DFT results

compound & system & method & remark & result \\
\hline
V_C near SiO2/4H-SiC on the polar (0001) and (000-1) faces & 1.3 Å into the 4H-SiC from interface 1, the Si face, (0001), of 4H-SiC against SiO2, at a site bonded to 4 Si & HSE06 & one site in one model; the defect moves or rebonds away from this site & net spin magnetic moment in charge state +1 1 μ_B; minimum Si–Si distance across the vacancy (q = +1) 3.11 Å; peak single-atom spin from Hirshfeld population analysis, on Si, in the +1 charge state 0.45 μ_B \\
an O vacancy with added N near the interface of amorphous SiO2 on amorphous InGaZnO4 (model 2) & 1.3 Å into the amorphous InGaZnO4 from interface 2 & HSE06 & one site in one model & net spin magnetic moment in charge state +3 2 μ_B; d_min of the N atom (bond to O, q = +3) 1.235 Å; atomic charge of N in the intrinsic atomic orbital basis, charge state +3 -0.15 e; peak single-atom spin from Hirshfeld population analysis, on N, in the +3 charge state 1.09 μ_B \\
Si dangling-bond defect of the Si_2O≡Si type near the interface of SiO2 on Si(001) & 1.3 Å into the Si from interface 1 & HSE06 & one site in one model & net spin magnetic moment in charge state -1 0.00 μ_B; d_min of the Si atom (bond to O, q = -1) 1.701 Å; atomic charge of Si in the intrinsic atomic orbital basis, charge state -1 0.23 e \\